Computed values

We ran MACE-MPA-0 (machine-learned potential) on Ca$_3$SiO (Imma) (under biaxial strain of -3% in the (010) plane) and found that its energy relative to the unstrained cell is 15.47 meV/atom and its mean in-plane stress, positive in tension is -4.048 GPa.
We ran GAM on AuBe5-type UNi$_5$ (under biaxial strain of +3% in the (001) plane) and found that its energy relative to the unstrained cell is 15.57 meV/atom and its mean in-plane stress, positive in tension is 6.517 GPa.
When NpSi$_2$ (C2/c) (+3.6% strain along [010], no Poisson relaxation) is calculated with PBEsol (remark: doubtful), the energy relative to the unstrained cell is 17.05 meV/atom.
We ran MS0 on MgHg3Se3Te (P3m1) (+1.5% biaxial strain in the (11-20) plane) and found that its energy relative to the unstrained cell is 2.721 meV/atom and its mean in-plane stress, positive in tension is 1.048 GPa.
When δ-WC (under biaxial strain of +1.5% in the (11-20) plane) is calculated with PET-MAD-S 1.6 (machine-learned potential), the energy relative to the unstrained cell is 11.00 meV/atom and the mean in-plane stress, positive in tension is 11.06 GPa.
We ran PET-OMat-S (machine-learned potential) on BaPbSn$_2$O$_6$ (Amm2) ((001) biaxial strain, ε$_∥$ = +1%, ε$_⊥$ = 0) and found that its energy relative to the unstrained cell is 2.514 meV/atom and its mean in-plane stress, positive in tension is 2.695 GPa.
We ran SG4 on Sb$_4$Te$_3$ (R-3m) (sheared by +1.8% between the [11-20] and [0001] axes) and found that its energy relative to the unstrained cell is 1.538 meV/atom and its shear stress is 0.904 GPa.
When Mg2IrZnO6 (R3) (+1.5% shear strain between [11-20] and [0001]) is calculated with MACE-MPA-0 (machine-learned potential), the energy relative to the unstrained cell is 0.232 meV/atom and the shear stress is 0.450 GPa.
When As$_2$Se$_3$ (C2/m) (+2% strain along [010], no Poisson relaxation) is calculated with r2SCAN+D3(BJ), the energy relative to the unstrained cell is 3.120 meV/atom and the uniaxial stress, positive in tension is 2.113 GPa.
We ran EAM (force field) on Ti$_4$Mo (I4/m) (+0.5% uniaxial deformation along [100]) and found that its energy relative to the unstrained cell is 0.111 meV/atom and its uniaxial stress, positive in tension is 0.411 GPa.
We ran PET-OMAD-S (machine-learned potential) on Cd$_5$Zn$_2$S$_6$Se (R3m) (-2% uniaxial deformation along [0001]) and found that its energy relative to the unstrained cell is 2.209 meV/atom and its uniaxial stress, positive in tension is -1.487 GPa.
We ran SevenNet-l3i5 (machine-learned potential) on Nb$_2$SbO$_7$F (Cmmm) (under biaxial strain of -1.5% in the (001) plane) and found that its energy relative to the unstrained cell is 9.758 meV/atom and its mean in-plane stress, positive in tension is -8.725 GPa.
When CoNi$_2$InSb (P-6m2) (+1.5% uniaxial deformation along [1-100]) is calculated with MACE-MPA-0 (machine-learned potential), the energy relative to the unstrained cell is 1.274 meV/atom and the uniaxial stress, positive in tension is 1.703 GPa.
When HfPtGe (Pnma) (+1.5% biaxial strain in the (010) plane) is calculated with r2SCAN+SOC, the energy relative to the unstrained cell is 6.608 meV/atom and the mean in-plane stress, positive in tension is 4.097 GPa.
We ran PBEsol on Ge$_4$STe$_3$ (R3m) ((0001) biaxial strain, ε$_∥$ = +1%, ε$_⊥$ = 0) and found that its energy relative to the unstrained cell is 1.369 meV/atom and its mean in-plane stress, positive in tension is 1.040 GPa.
We ran PBEsol on Sn$_9$Ge$_3$Si$_8$ (C2) (+2% strain along [001], no Poisson relaxation) and found that its energy relative to the unstrained cell is 2.841 meV/atom and its uniaxial stress, positive in tension is 1.858 GPa.